Simulation summary

monoclinic hafnium oxide, Ru_Hf center, total spin moment of 1 μB in the -1 charge state and 0 μB in the -2 charge state | DD-r2SCAN (remark: the host also self-traps holes; such values missed their lab check) | emission width at 0 K (hole capture at charge -2) 0.53 eV